Computed values

crystal; symmetry; system; functional; remark; classical activation energy for electron capture at charge 0, from the CC diagram [eV]
alpha-Al2O3; R-3c; Co on Al's site, net spin 0 μB at charge 0 and 1 μB at charge -1, in a metastable form at charge -1; HSE06; "a lower electronic state was found; a real capture probably passes through an excited state; from an extrapolated curve; such barriers missed their lab check, and real ones can be far lower"; 1.29